Calculated properties

When Ga<sub>6</sub>Sb<sub>4</sub>AsP [Cm, monoclinic] is calculated with r2SCAN+D3(BJ)-ATM (remark: doubtful: it includes the strain energy of another functional's geometry), the energy of mixing ΔE<sub>mix</sub> (reference states: Ga<sub>3</sub>Sb<sub>2</sub>As and Ga<sub>3</sub>Sb<sub>2</sub>P, both in space group Imm2) is 0.495 meV per atom.